Calculated properties

crystal	method	result
film of cubic Y2O3(110) on cubic BP(110)	r²SCAN+rVV10	work of separation 1.04 J/m²; shortest distance across 1.44 Å; interface dipole -2.46 eV
film of cubic YIr2(111) on hexagonal Ru(0001)	r²SCAN+rVV10	work of separation 4.01 J/m²; shortest distance across 2.59 Å; contact potential -1.63 eV
film of tetragonal Mo5Si3(110) on L12 Ni3Si(111), lattice match 3	r²SCAN+rVV10	work of separation 4.06 J/m²; shortest distance across 2.21 Å; contact potential -0.677 eV
film of rhombohedral MgTiO3(10-14) on rhombohedral GeTe(11-20)	r²SCAN+rVV10	work of separation 0.574 J/m²; shortest distance across 1.90 Å; interface dipole -0.102 eV
film of tetragonal CuGaTe2(110) on tetragonal MgF2(101)	r²SCAN+rVV10	work of separation 0.204 J/m²; shortest distance across 2.18 Å; interface dipole -0.163 eV
P212121 Ag2GeO3(010) on R-3c Al2O3(01-12)	r²SCAN+rVV10	work of separation 2.02 J/m²; shortest distance across 1.81 Å; interface dipole -0.209 eV
P63/mmc Er(0001) on Fd-3m LaPt2(111)	r²SCAN+rVV10	work of separation 2.99 J/m²; shortest distance across 2.69 Å; contact potential -0.527 eV
Fm-3m Rb2PtCl6(111) on Fm-3m SrF2(111)	r²SCAN+rVV10	work of separation 0.339 J/m²; shortest distance across 2.63 Å; interface dipole -0.320 eV